First-principles data

Formula & System & Method & Remark & Desorption energy of the gas-phase product [eV] \\
\hline
hydroxylated α-cristobalite SiO$_2$(101) with 4.9 single silanols per nm² & reaction O-Hf(NEtMe)3* + HCOOH → O-Hf(NEtMe)2(O2CH)* + HNEtMe (co-reactant's ligand exchange; following O-H* + Hf(NEtMe)4 → O-Hf(NEtMe)3* + HNEtMe; the grafted Hf is bonded to one O and one OH of the surface), in-plane supercell area 1.63 nm² & HSE06-D3(BJ)//r²SCAN+rVV10 & not checked against measurements; includes a rearrangement after desorption; other bonds change too & -0.16 \\